HfO₂ with a crystalline Ti₃Nb metal gate | DFT (r2SCAN) (remark: a learned potential made the glass) | Φm,vac (separated metal slab) 3.973 eV | work of separation with slabs frozen at the interface geometry 4.230 J/m^2